First-principles data

amorphous Al2O3 with 7.2 OH/nm², inhibitor layer of hexafluoroacetylacetone (enol) (bound by Hhfac + OH* → C5HO2F6* + H2O), slab cell with a surface area of 1.11 nm² | HSE06-D3(BJ)//r2SCAN+rVV10 (remark: r2SCAN+rVV10 missed its lab check on layers' densities and losses; one patch of a glass that a learned potential made; the slab has a lower form) | incremental reaction energy per molecule from 0 to 0.9 molecules per nm²: -0.87 eV | incremental reaction energy per molecule from 0.9 to 1.8 molecules per nm²: -0.93 eV | incremental reaction energy per molecule from 1.8 to 2.7 molecules per nm²: 0.46 eV | incremental reaction energy per molecule from 2.7 to 3.6 molecules per nm²: 1.99 eV
clean (-111) surface of monoclinic HfO2, ordered monolayer of the sulfonic acid C10H5F17O3S (R-SO3H → RSO3* + H*, R = 1H,1H,2H,2H-perfluorodecyl, H* on a surface anion) | optB88-vdW on rev-vdW-DF2 geometries (remark: not checked against measurements; a small difference, which magnifies errors) | ΔE_rxn per additional molecule for a coverage change from 2.29 to 3.44 nm⁻² (exothermic if negative): -3.7 eV
clean Cu(111) surface, inhibitor layer of pyridine (bound by pyridine → C5H4N* + ½ H2), slab cell with a surface area of 1.48 nm² | RPBE//r2SCAN+rVV10 (remark: r2SCAN+rVV10 missed its lab check on layers' densities and losses; the full layer is unfavourable at 200 °C and 100 Pa) | incremental reaction energy per molecule from 4 to 4.7 molecules per nm²: 2.33 eV | incremental reaction energy per molecule from 4.7 to 5.4 molecules per nm²: 3.58 eV
amorphous SiO2 with 4.1 OH/nm², inhibitor layer of pinacolborane (bound by HBpin + H* → BC6H12O2* + H2), slab cell with a surface area of 1.45 nm² | rev-vdW-DF2//r2SCAN+rVV10 (remark: r2SCAN+rVV10 missed its lab check on layers' densities and losses; one patch of a glass that a learned potential made; sensitive to the site; the slab has a lower form; this layer may not form) | incremental reaction energy per molecule from 0 to 0.7 molecules per nm²: -1.70 eV | incremental reaction energy per molecule from 0.7 to 1.4 molecules per nm²: -1.10 eV | incremental reaction energy per molecule from 1.4 to 2.1 molecules per nm²: -1.28 eV | incremental reaction energy per molecule from 2.1 to 2.8 molecules per nm²: -0.86 eV | incremental reaction energy per molecule from 2.8 to 3.4 molecules per nm²: 0.12 eV
clean Ru(0001) surface, inhibitor layer of (diethylamino)trimethylsilane (bound by SiMe3(NEt2) → SiC7H18N* + ½ H2), slab cell with a surface area of 1.57 nm² | optB88-vdW//r2SCAN+rVV10 (remark: r2SCAN+rVV10 missed its lab check on layers' densities and losses) | incremental reaction energy per molecule from 1.3 to 1.9 molecules per nm²: -1.03 eV
clean Mo(110) surface, inhibitor layer of 1,3-diisopropylimidazol-2-ylidene (bound by IiPr → C9H15N2* + ½ H2), slab cell with a surface area of 1.54 nm² | rev-vdW-DF2//r2SCAN+rVV10 (remark: r2SCAN+rVV10 missed its lab check on layers' densities and losses) | incremental reaction energy per molecule from 0 to 0.7 molecules per nm²: -3.42 eV | incremental reaction energy per molecule from 0.7 to 1.3 molecules per nm²: -3.05 eV | incremental reaction energy per molecule from 1.3 to 2 molecules per nm²: -1.58 eV
bare Co(0001), ordered monolayer of the alkyne C6H10 (R-C≡CH → RCC* + ½ H2, R = butyl) | BEEF-vdW on rev-vdW-DF2 geometries (remark: not checked against measurements; a small difference, which magnifies errors) | ΔE_rxn per additional molecule for a coverage change from 3.81 to 4.76 nm⁻² (exothermic if negative): -1.6 eV | ΔE_rxn per additional molecule for a coverage change from 4.76 to 5.44 nm⁻² (exothermic if negative): -0.2 eV
bare W(110), inhibitor layer of ethanol (bound by EtOH → C2H5O* + ½ H2), 1.48 nm² cell | optB88-vdW//r2SCAN+rVV10 (remark: r2SCAN+rVV10 missed its lab check on layers' densities and losses) | incremental reaction energy per molecule from 5.4 to 6.1 molecules per nm²: -0.94 eV | incremental reaction energy per molecule from 6.1 to 6.7 molecules per nm²: -0.96 eV | incremental reaction energy per molecule from 6.7 to 7.4 molecules per nm²: -0.21 eV
bare anatase TiO2(101) slab, ordered monolayer of the phosphonic acid C12H27O3P (R-PO(OH)2 → RPO3H* + H*, R = dodecyl, H* on a surface anion) | optB88-vdW on rev-vdW-DF2 geometries (remark: not checked against measurements; a small difference, which magnifies errors; at one density or more, protons moved, so the layer isn't quite the equation's product) | ΔE_rxn per additional molecule for a coverage change from 3.45 to 5.17 nm⁻² (exothermic if negative): -2.9 eV
clean (100) surface of TiN, inhibitor layer of benzenethiol (bound by PhSH → C6H5S* + ½ H2), slab cell with a surface area of 1.78 nm² | optB88-vdW//r2SCAN+rVV10 (remark: r2SCAN+rVV10 missed its lab check on layers' densities and losses) | incremental reaction energy per molecule from 0 to 0.6 molecules per nm²: -2.00 eV | incremental reaction energy per molecule from 0.6 to 1.1 molecules per nm²: -2.09 eV | incremental reaction energy per molecule from 1.1 to 1.7 molecules per nm²: -2.14 eV | incremental reaction energy per molecule from 1.7 to 2.2 molecules per nm²: -2.30 eV | incremental reaction energy per molecule from 2.2 to 2.8 molecules per nm²: -1.10 eV | incremental reaction energy per molecule from 2.8 to 3.4 molecules per nm²: -1.17 eV